Relaxed structures from a DFT study of these cases:
- Sn on Zn's site with added H near the interface of amorphous Al2O3 on ZnO(11-20)
- Sn on Zn's site near the interface of amorphous Al2O3 on ZnO(11-20)

They can include metastable forms and reference structures, such as a clean host or a free molecule. Learned potentials proposed many of the starting structures, and made any amorphous part.

A periodic cell (Al50HO139SnZn63, charge +3), relaxed in r2SCAN:
254
Lattice="11.2082 0 0 0 10.4233 0 0 0 24.4161" pbc="T T T"
Zn 7.538 2.692 0.233
O 3.933 7.158 0.505
O 9.634 1.739 0.576
Zn 3.817 5.158 0.615
O 7.553 10.048 0.613
Zn 9.539 10.204 0.584
O 7.549 4.581 0.726
O 3.764 2.082 0.842
Zn 1.843 2.614 0.772
O 1.855 4.623 0.756
O 9.456 7.278 0.841
Zn 1.989 7.917 0.765
Zn 7.624 7.931 0.832
O 1.992 9.814 0.802
Zn 3.737 0.077 0.917
Zn 9.297 5.248 0.927
O 6.681 2.075 2.214
Zn 10.304 2.526 2.235
Zn 6.613 5.195 2.247
Zn 4.803 7.799 2.233
Zn 6.702 0.128 2.299
O 4.702 4.65 2.302
O 4.854 9.787 2.336
O 10.362 9.771 2.346
Zn 1.004 10.407 2.32
O 0.997 1.968 2.369
Zn 4.85 2.684 2.385
O 10.384 4.518 2.38
O 1.099 7.175 2.418
O 6.653 7.191 2.357
Zn 10.459 7.815 2.422
Zn 1.01 5.224 2.454
Zn 7.569 2.628 3.848
O 3.854 1.967 3.948
O 9.424 1.962 3.917
Zn 1.978 2.578 3.938
O 7.544 4.596 3.944
Zn 3.835 5.234 3.945
O 3.873 7.208 3.898
O 7.577 9.786 3.915
Zn 3.865 10.408 3.911
Zn 9.438 10.412 3.931
O 1.99 4.554 4.013
Zn 9.417 5.17 3.972
O 9.447 7.148 3.989
Zn 2.012 7.842 3.991
Zn 7.585 7.802 3.953
O 1.995 9.808 3.978
O 6.647 1.972 5.534
Zn 4.793 2.613 5.519
Zn 10.366 2.579 5.505
Zn 6.64 5.202 5.541
Zn 4.798 7.804 5.507
Zn 1.017 10.405 5.538
Zn 6.663 10.419 5.51
O 1.028 1.953 5.569
O 4.764 4.583 5.593
O 10.379 4.551 5.601
Zn 1.026 5.196 5.582
O 1.051 7.171 5.603
O 6.649 7.177 5.599
Zn 10.385 7.786 5.567
O 4.798 9.78 5.553
O 10.372 9.765 5.581
Zn 3.812 0.016 7.053
Zn 1.967 2.609 7.122
Zn 7.59 2.576 7.125
O 9.439 1.931 7.157
O 3.842 1.977 7.19
O 7.567 4.548 7.181
O 1.978 4.57 7.225
Zn 3.831 5.203 7.185
Zn 9.442 5.167 7.197
O 9.447 7.144 7.198
O 3.852 7.181 7.167
Zn 1.983 7.804 7.178
Zn 7.595 7.787 7.181
O 1.98 9.783 7.197
O 7.564 9.764 7.166
Zn 9.434 10.38 7.173
Zn 4.891 2.687 8.632
Zn 10.335 2.562 8.748
Zn 4.829 7.685 8.737
Zn 0.95 10.416 8.703
O 6.654 1.933 8.821
O 1.033 1.954 8.771
O 10.389 4.529 8.844
Zn 1.024 5.189 8.8
Zn 6.675 5.198 8.774
O 1.041 7.165 8.822
Zn 10.367 7.773 8.779
O 10.355 9.749 8.843
O 4.757 9.772 8.755
Zn 6.74 10.387 8.791
O 4.764 4.605 8.886
O 6.687 7.178 8.874
O 3.808 1.822 10.328
Zn 1.859 2.737 10.29
O 9.454 1.868 10.391
Zn 7.586 2.559 10.427
O 7.595 4.526 10.356
O 9.492 7.106 10.412
O 3.893 7.252 10.442
Zn 1.964 7.631 10.417
O 1.917 9.722 10.376
O 7.615 9.747 10.408
Sn 3.822 10.169 10.446
O 2.003 4.653 10.479
Zn 9.469 5.117 10.48
Zn 7.634 7.779 10.481
Zn 9.486 10.303 10.522
Zn 3.916 5.188 10.567
H 4.169 2.128 11.177
O 5.043 9.634 11.814
O 1.196 1.85 11.934
Zn 10.489 2.435 11.911
Zn 6.761 5.109 12.036
Zn 10.398 7.658 12.043
O 10.497 4.388 12.068
Zn 4.919 7.696 12.125
O 6.764 1.94 12.184
Zn 1.082 5.207 12.234
O 1.172 7.25 12.212
O 10.426 9.63 12.193
Zn 1.028 10.301 12.221
Zn 6.808 10.354 12.151
O 4.853 4.632 12.25
O 6.756 7.09 12.259
O 2.641 9.549 13.117
Zn 5.203 2.785 13.246
O 8.018 4.204 13.162
O 9.255 6.56 13.226
O 3.597 1.689 13.332
O 2.438 4.259 13.318
O 8.002 9.317 13.263
O 9.37 1.55 13.402
Al 2.055 2.542 13.362
O 3.714 6.916 13.427
Al 7.889 2.521 13.506
Al 2.26 7.882 13.513
Al 7.866 7.588 13.6
Al 9.678 4.869 13.663
Al 3.876 5.184 13.803
Al 9.571 9.969 13.935
Al 3.719 0.113 14.173
O 0.656 2.86 14.342
O 0.248 5.551 14.338
O 5.375 10.19 14.485
O 11.181 0.271 14.552
Al 10.465 1.954 14.839
O 6.777 2.058 14.807
O 4.904 4.084 14.818
O 9.951 8.387 14.85
O 9.543 3.667 15.049
O 1.382 8.166 15.048
Al 11.16 7.092 15.129
Al 1.312 4.303 15.335
O 7.545 7.339 15.338
Al 6.774 0.282 15.382
O 8.566 0.057 15.504
O 2.599 0.304 15.617
O 2.9 5.529 15.559
Al 1.013 9.864 15.715
O 2.476 3.016 16.029
Al 6.227 3.209 16.059
O 6.858 4.868 16.276
O 5.011 7.723 16.307
Al 9.001 7.797 16.293
Al 3.81 4.102 16.352
Al 6.352 6.558 16.447
O 10.217 1.817 16.593
O 10.332 6.672 16.616
Al 9.976 3.566 16.798
O 0.341 4.406 16.835
Al 3.192 1.534 16.945
O 4.727 2.629 16.936
Al 3.509 6.752 16.965
O 6.357 0.093 17.069
Al 9.477 0.204 17.101
O 11.154 9.76 17.188
O 7.368 2.754 17.372
O 4.565 5.358 17.473
O 1.792 6.776 17.665
O 8.749 8.836 17.662
Al 5.059 9.135 17.657
O 3.924 0.047 17.838
Al 7.468 4.63 17.957
Al 0.206 5.91 17.976
O 7.261 6.62 17.997
O 9.231 4.471 18.144
Al 7.062 1.268 18.259
O 3.922 7.874 18.403
O 2.149 1.562 18.458
O 8.71 0.748 18.623
O 2.834 4.118 18.869
Al 7.638 8.134 18.886
Al 11.144 9.04 18.859
Al 1.354 3.042 19.13
Al 4.534 4.526 19.091
O 10.728 7.311 19.098
Al 2.39 7.622 19.126
O 6.179 9.131 19.144
Al 2.854 0.117 19.232
O 6.29 4.189 19.233
O 1.671 9.215 19.276
O 10.887 2.395 19.352
O 0.433 4.747 19.38
Al 10.005 3.961 19.75
O 6.31 1.491 19.923
Al 9.716 1.271 20.103
O 10.419 9.956 20.172
O 8.669 2.797 20.292
Al 7 3.148 20.541
O 2.192 6.629 20.474
O 8.197 7.754 20.493
Al 5.759 10.272 20.474
Al 9.836 6.979 20.638
Al 2.344 4.803 20.704
O 3.954 10.298 20.657
O 4.206 4.745 20.815
O 1.785 3.044 20.89
O 9.518 5.249 20.898
O 11.062 7.682 21.75
O 6.899 4.402 21.807
O 6.676 9.656 21.847
O 1.402 0.15 22.001
O 10.148 1.159 21.96
Al 10.896 9.902 21.952
Al 5.309 5.091 22.136
O 5.477 6.851 22.135
Al 1.619 7.109 22.138
Al 7.122 7.79 22.125
Al 1.658 1.953 22.213
Al 3.156 10.109 22.342
O 1.835 5.286 22.376
Al 8.681 4.95 22.498
O 2.951 8.271 22.522
O 3.316 1.568 22.718
O 8.501 6.797 22.774
O 8.799 3.302 23.085
Al 10.119 2.253 23.362
Al 4.59 7.918 23.403
O 10.165 9.226 23.446
O 0.675 2.726 23.503
O 4.64 4.17 23.518
O 6.134 1.571 23.635
O 10.305 5.325 23.598
Al 10.22 7.374 23.561
O 4.528 9.805 23.577
Al 6.371 10.16 23.617
Al 4.561 2.393 23.676
Al 0.846 5.116 23.784
O 6.399 8.242 23.812
O 0.87 7.005 23.907

A periodic cell (Al50HO139SnZn63, charge +3), relaxed in r2SCAN:
254
Lattice="11.2082 0 0 0 10.4233 0 0 0 24.4161" pbc="T T T"
Zn 7.546 2.697 0.223
O 9.653 1.765 0.527
O 3.912 7.165 0.478
Zn 3.815 5.159 0.573
O 7.533 10.055 0.618
Zn 9.529 10.225 0.569
Zn 1.825 2.621 0.718
O 1.836 4.63 0.715
O 7.534 4.581 0.712
O 3.76 2.106 0.798
O 9.429 7.301 0.819
Zn 1.97 7.934 0.764
Zn 7.593 7.948 0.845
O 1.98 9.832 0.801
Zn 3.724 0.096 0.923
Zn 9.272 5.269 0.923
O 6.673 2.078 2.203
Zn 10.3 2.53 2.223
Zn 6.599 5.191 2.245
Zn 4.776 7.806 2.224
Zn 6.681 0.131 2.323
O 1.001 1.984 2.335
O 4.684 4.649 2.263
O 10.338 9.789 2.339
Zn 0.99 10.417 2.328
Zn 4.834 2.679 2.381
O 10.366 4.527 2.36
Zn 0.999 5.222 2.438
O 1.071 7.178 2.392
O 6.628 7.194 2.359
Zn 10.431 7.829 2.416
O 4.825 9.798 2.354
O 3.851 1.965 3.949
O 9.426 1.965 3.906
Zn 1.968 2.567 3.942
Zn 7.561 2.627 3.85
O 7.524 4.6 3.94
Zn 3.825 5.221 3.928
O 3.847 7.203 3.876
O 7.546 9.786 3.942
Zn 9.416 10.411 3.946
O 1.975 4.547 3.988
Zn 9.403 5.167 3.968
O 9.417 7.15 3.972
Zn 1.982 7.837 3.977
Zn 7.552 7.797 3.972
O 1.968 9.808 3.985
Zn 3.846 10.404 3.966
O 6.653 1.964 5.526
Zn 10.37 2.563 5.516
Zn 4.76 7.814 5.487
O 1.038 1.941 5.588
Zn 4.784 2.58 5.555
O 10.36 4.54 5.589
O 4.75 4.561 5.567
Zn 1.015 5.172 5.577
Zn 6.623 5.194 5.554
O 1.012 7.153 5.566
O 6.611 7.178 5.619
Zn 10.35 7.777 5.566
O 4.755 9.788 5.634
O 10.341 9.76 5.598
Zn 1.002 10.389 5.571
Zn 6.633 10.411 5.557
Zn 7.593 2.556 7.131
O 3.791 7.151 7.114
O 9.459 1.922 7.174
O 3.884 1.956 7.243
Zn 1.991 2.539 7.177
O 1.966 4.51 7.196
O 7.548 4.537 7.192
Zn 9.427 5.146 7.196
Zn 3.809 5.164 7.163
O 9.385 7.128 7.177
Zn 1.927 7.791 7.154
Zn 7.55 7.801 7.213
O 1.957 9.766 7.225
O 7.512 9.776 7.238
Zn 3.816 10.404 7.228
Zn 9.4 10.372 7.205
Zn 4.84 7.622 8.619
Zn 4.876 2.717 8.737
O 0.907 7.05 8.697
O 6.671 1.938 8.808
Zn 10.402 2.513 8.772
O 10.351 4.487 8.839
Zn 1.012 5.055 8.791
Zn 6.682 5.196 8.799
Zn 10.267 7.761 8.772
Zn 0.976 10.4 8.778
O 1.107 1.946 8.883
O 4.754 4.696 8.876
O 6.673 7.182 8.932
O 10.341 9.735 8.865
Zn 6.622 10.383 8.869
O 4.687 9.677 8.957
Zn 7.669 2.627 10.349
Zn 1.708 7.437 10.328
O 9.515 1.862 10.42
O 7.554 4.601 10.435
O 9.426 7.087 10.438
O 3.734 7.343 10.365
O 1.802 9.578 10.41
O 4.022 2.28 10.511
Zn 2.044 2.631 10.456
O 2.022 4.642 10.477
Zn 9.458 5.084 10.482
O 7.574 9.697 10.461
Zn 9.443 10.309 10.519
Zn 3.923 5.226 10.584
Zn 7.528 7.728 10.626
Sn 3.751 9.321 10.743
H 4.259 1.367 10.768
O 4.829 10.401 11.896
O 6.807 1.996 12.022
Zn 10.6 2.401 11.964
Zn 10.435 7.627 11.975
O 1.299 1.807 12.106
O 10.478 4.367 12.057
Zn 6.752 10.39 12.079
O 4.874 4.709 12.25
Zn 1.099 5.059 12.234
Zn 6.787 5.287 12.175
O 1.163 7.115 12.167
Zn 0.967 10.294 12.202
O 10.311 9.582 12.251
Zn 4.977 2.713 12.353
O 6.856 7.252 12.542
O 2.69 9.381 12.937
O 8.027 4.241 13.212
O 9.338 1.604 13.372
Al 7.796 2.532 13.412
O 2.448 4.26 13.422
O 9.465 6.59 13.394
O 3.703 1.764 13.46
Al 2.211 7.758 13.478
O 3.741 6.894 13.592
O 7.785 9.585 13.565
Al 2.133 2.499 13.728
Al 9.718 4.794 13.692
Al 3.954 5.118 13.831
Al 8.1 7.719 13.789
Al 3.822 0.072 13.851
Al 9.54 10.085 13.977
Zn 5.33 7.925 14.158
O 0.526 2.929 14.306
O 0.246 5.529 14.345
O 5.345 9.851 14.441
O 11.186 0.289 14.503
O 6.725 1.914 14.673
Al 10.385 1.963 14.872
Al 10.837 7.088 14.932
O 1.133 8.145 14.854
O 9.589 8.431 14.899
O 4.958 4.232 14.971
Al 6.934 0.143 15.144
O 9.524 3.678 15.134
Al 1.333 4.384 15.26
O 7.389 7.193 15.314
O 2.646 0.189 15.403
O 8.736 0.33 15.55
Al 1.031 9.824 15.605
O 2.493 2.892 15.715
O 2.848 5.469 15.708
Al 6.143 3.099 15.896
O 4.959 7.612 16.151
O 6.998 4.682 16.42
Al 3.723 4.016 16.469
Al 8.759 7.624 16.54
Al 6.287 6.304 16.562
O 10.265 6.639 16.565
Al 3.22 1.402 16.738
O 10.429 1.872 16.668
O 4.689 2.495 16.803
Al 10.162 3.605 16.78
O 6.452 10.224 16.832
O 0.49 4.448 16.864
Al 3.519 6.693 16.941
Al 9.625 0.268 17.111
O 0.084 9.786 17.131
O 7.239 2.399 17.264
O 4.774 5.441 17.451
Al 5.14 9.093 17.528
O 1.863 6.866 17.686
O 8.993 8.939 17.716
O 3.97 10.401 17.715
O 7.372 7.048 17.779
Al 7.575 3.991 17.913
Al 0.292 5.987 17.919
O 9.294 4.33 18.139
Al 7.019 0.935 18.214
O 2.177 1.508 18.281
O 3.027 3.971 18.332
O 4.079 7.848 18.375
O 8.747 0.765 18.621
Al 11.183 9.032 18.778
Al 7.749 8.377 18.888
Al 1.483 3.025 18.968
Al 4.615 4.487 18.984
Al 2.905 0.121 19.119
O 10.765 7.293 19.064
Al 2.527 7.686 19.126
O 6.296 9.413 19.082
O 6.351 4.08 19.188
O 1.729 9.229 19.237
O 11.007 2.418 19.409
O 0.631 4.774 19.373
Al 10.11 3.964 19.755
O 6.35 1.489 19.936
Al 9.764 1.281 20.07
O 10.485 9.961 20.115
O 8.725 2.828 20.252
O 2.22 6.707 20.468
O 8.208 7.807 20.468
Al 5.75 10.343 20.52
Al 7.045 3.097 20.556
O 4.128 4.801 20.641
Al 9.844 7.012 20.599
O 3.951 10.316 20.603
O 1.995 3.071 20.724
Al 2.225 4.896 20.685
O 9.597 5.269 20.871
O 6.867 4.417 21.746
O 11.056 7.729 21.719
O 10.114 1.144 21.919
O 6.662 9.658 21.852
Al 10.905 9.91 21.912
O 1.404 0.203 21.955
Al 5.253 5.105 22.013
Al 1.71 2.011 22.094
O 5.446 6.868 22.085
Al 1.594 7.167 22.127
Al 7.104 7.798 22.112
O 1.757 5.322 22.333
Al 3.146 10.141 22.31
Al 8.693 4.969 22.459
O 2.934 8.311 22.508
O 3.339 1.59 22.657
O 8.493 6.806 22.725
O 8.788 3.311 23.02
Al 10.12 2.264 23.3
O 0.684 2.765 23.372
O 4.582 4.193 23.407
Al 4.572 7.934 23.387
O 10.161 9.25 23.423
Al 10.196 7.405 23.548
O 6.138 1.588 23.605
Al 4.564 2.415 23.636
O 10.277 5.345 23.588
O 4.518 9.826 23.563
Al 6.359 10.168 23.623
Al 0.813 5.146 23.77
O 6.383 8.234 23.799
O 0.849 7.034 23.886

A periodic cell (Al50HO139SnZn63, charge +3), relaxed in r2SCAN:
254
Lattice="11.2082 0 0 0 10.4233 0 0 0 24.4161" pbc="T T T"
Zn 7.522 2.698 0.225
O 3.923 7.159 0.504
O 9.636 1.74 0.582
Zn 3.805 5.16 0.614
O 7.555 10.05 0.595
Zn 9.539 10.207 0.583
O 7.544 4.591 0.706
O 3.758 2.081 0.848
Zn 1.838 2.615 0.782
O 1.847 4.621 0.76
O 9.451 7.278 0.841
Zn 1.98 7.915 0.762
Zn 7.62 7.93 0.816
O 1.988 9.813 0.799
Zn 3.732 0.076 0.916
Zn 9.293 5.247 0.931
O 6.682 2.075 2.204
Zn 10.31 2.521 2.239
Zn 6.61 5.193 2.233
Zn 4.803 7.796 2.224
Zn 6.705 0.128 2.276
O 4.703 4.645 2.293
O 6.652 7.186 2.343
O 4.858 9.785 2.329
O 10.369 9.766 2.341
Zn 1.01 10.403 2.323
O 1.002 1.963 2.383
Zn 4.85 2.681 2.388
O 10.386 4.512 2.375
O 1.1 7.172 2.421
Zn 10.461 7.811 2.416
Zn 1.011 5.221 2.458
Zn 7.581 2.62 3.834
O 9.434 1.952 3.926
O 7.554 4.585 3.921
Zn 3.84 5.227 3.937
O 3.879 7.201 3.89
Zn 7.596 7.788 3.93
O 7.594 9.771 3.873
Zn 3.874 10.403 3.905
Zn 9.452 10.402 3.928
O 3.866 1.96 3.956
Zn 1.99 2.569 3.95
O 1.997 4.544 4.009
Zn 9.426 5.159 3.97
O 9.456 7.138 3.988
Zn 2.019 7.835 3.99
O 2.006 9.802 3.979
O 6.665 1.954 5.523
Zn 4.808 2.599 5.535
Zn 10.385 2.562 5.511
Zn 6.65 5.184 5.517
Zn 4.811 7.791 5.495
O 4.813 9.768 5.545
Zn 1.033 10.397 5.542
Zn 6.676 10.406 5.453
O 1.047 1.944 5.589
O 10.393 4.534 5.591
O 4.777 4.569 5.574
Zn 1.04 5.181 5.584
O 1.066 7.157 5.604
O 6.66 7.157 5.573
Zn 10.402 7.771 5.56
O 10.393 9.749 5.572
Zn 3.803 0.004 7.031
Zn 1.987 2.596 7.15
Zn 7.622 2.562 7.101
O 7.596 4.526 7.148
Zn 7.62 7.74 7.149
O 7.618 9.718 7.08
O 9.47 1.907 7.177
O 3.862 1.959 7.198
O 1.992 4.559 7.223
Zn 9.47 5.143 7.195
Zn 3.847 5.188 7.164
O 9.477 7.122 7.202
O 3.873 7.17 7.156
Zn 2.003 7.782 7.179
O 1.981 9.762 7.202
Zn 9.48 10.358 7.177
Zn 6.692 10.396 8.585
Zn 4.855 2.627 8.717
Zn 6.673 5.13 8.735
Zn 4.838 7.701 8.729
O 4.763 9.78 8.734
Zn 0.996 10.399 8.738
O 1.094 1.935 8.822
O 6.671 1.905 8.793
Zn 10.4 2.525 8.762
O 10.413 4.492 8.83
O 4.778 4.566 8.842
Zn 1.047 5.166 8.812
O 6.688 7.117 8.826
O 1.083 7.152 8.839
Zn 10.415 7.75 8.77
O 10.389 9.729 8.864
O 7.678 9.589 10.171
Zn 2.017 2.668 10.347
O 7.616 4.48 10.328
O 9.482 1.82 10.401
Zn 7.631 2.502 10.387
O 9.561 7.053 10.408
O 3.919 7.187 10.405
Zn 7.685 7.548 10.427
Zn 2.023 7.668 10.417
O 2.03 9.739 10.401
Sn 3.907 10.354 10.441
O 3.953 1.924 10.464
O 2.004 4.612 10.469
Zn 9.507 5.052 10.476
Zn 3.891 5.177 10.477
Zn 9.541 10.275 10.555
H 6.962 9.722 10.816
O 5.268 9.547 11.573
Zn 10.517 2.403 11.93
O 1.215 1.814 11.972
Zn 6.78 5.067 12.021
Zn 4.925 7.643 12.047
O 6.738 1.86 12.135
O 10.523 4.36 12.065
O 4.864 4.593 12.146
Zn 10.45 7.626 12.05
Zn 1.112 5.186 12.222
O 6.779 7.053 12.218
O 1.227 7.246 12.213
O 10.479 9.61 12.191
Zn 1.107 10.266 12.23
Zn 4.886 2.621 12.257
Zn 6.472 10.408 12.799
O 8.036 4.168 13.12
O 2.764 9.504 13.131
O 9.259 6.536 13.194
O 8.021 9.308 13.161
O 2.473 4.23 13.277
O 9.329 1.541 13.407
O 3.599 1.673 13.389
Al 2.057 2.528 13.41
O 3.774 6.858 13.407
Al 7.808 2.502 13.475
Al 2.323 7.84 13.533
Al 7.887 7.579 13.565
Al 9.688 4.849 13.651
Al 3.943 5.105 13.739
Al 9.57 9.977 13.912
Al 3.707 0.133 14.241
O 0.638 2.88 14.348
O 0.247 5.555 14.327
O 5.426 10.201 14.469
O 11.169 0.285 14.556
O 6.823 2.033 14.84
Al 10.435 1.977 14.835
O 9.943 8.381 14.806
O 4.908 4.159 14.862
O 1.384 8.178 15.031
O 9.54 3.688 15.051
Al 11.161 7.096 15.121
O 7.523 7.374 15.303
Al 1.289 4.324 15.366
Al 6.79 0.349 15.49
O 8.546 10.418 15.508
O 2.588 0.304 15.643
O 2.822 5.539 15.584
Al 0.991 9.866 15.72
O 2.45 3.023 16.034
Al 6.181 3.256 15.974
Al 3.795 4.123 16.319
O 6.87 4.899 16.252
O 4.976 7.746 16.314
Al 8.982 7.827 16.269
Al 6.33 6.577 16.419
O 10.162 1.818 16.584
O 10.313 6.698 16.604
Al 9.934 3.574 16.801
O 0.3 4.412 16.85
O 4.704 2.636 16.919
Al 3.177 1.565 16.973
Al 3.466 6.743 16.971
O 6.316 0.113 17.124
Al 9.453 0.204 17.112
O 11.133 9.764 17.19
O 7.316 2.783 17.348
O 4.537 5.362 17.473
O 1.749 6.795 17.676
O 8.732 8.842 17.663
Al 5.017 9.117 17.701
O 3.89 0.044 17.854
Al 7.429 4.632 17.936
Al 0.166 5.92 17.98
O 7.223 6.643 17.979
O 9.193 4.48 18.147
Al 7.032 1.321 18.276
O 3.89 7.858 18.42
O 2.128 1.579 18.477
O 8.676 0.765 18.624
O 2.802 4.137 18.895
Al 7.614 8.136 18.885
Al 11.115 9.041 18.864
Al 1.32 3.062 19.14
Al 4.51 4.536 19.088
O 10.691 7.316 19.103
Al 2.354 7.623 19.139
Al 2.821 0.127 19.248
O 6.268 4.204 19.237
O 6.149 9.12 19.166
O 10.856 2.402 19.348
O 1.641 9.22 19.288
O 0.392 4.756 19.382
Al 9.97 3.969 19.749
O 6.279 1.509 19.938
Al 9.689 1.28 20.106
O 10.39 9.963 20.173
O 8.639 2.801 20.294
Al 6.974 3.169 20.549
O 2.168 6.627 20.486
O 8.173 7.753 20.493
Al 5.739 10.282 20.48
Al 9.81 6.976 20.646
Al 2.339 4.804 20.718
O 3.932 10.304 20.665
O 4.196 4.744 20.821
O 1.751 3.054 20.9
O 9.488 5.249 20.906
O 6.883 4.414 21.819
O 11.043 7.675 21.753
O 6.665 9.665 21.846
O 1.384 0.158 22.002
O 10.137 1.169 21.963
Al 10.879 9.911 21.952
Al 5.292 5.099 22.142
O 5.458 6.858 22.134
Al 1.601 7.106 22.148
Al 7.106 7.795 22.121
Al 1.638 1.96 22.221
Al 3.136 10.113 22.349
O 1.836 5.286 22.391
Al 8.661 4.953 22.51
O 2.93 8.276 22.529
O 3.295 1.574 22.726
O 8.488 6.806 22.777
O 8.78 3.299 23.085
Al 10.106 2.26 23.367
Al 4.574 7.924 23.402
O 10.159 9.228 23.445
O 0.662 2.743 23.512
O 4.627 4.173 23.522
O 6.119 1.575 23.635
O 10.291 5.321 23.597
Al 10.211 7.375 23.559
O 4.516 9.81 23.573
Al 6.36 10.164 23.612
Al 4.547 2.396 23.678
Al 0.832 5.102 23.786
O 6.383 8.247 23.81
O 0.854 7 23.913
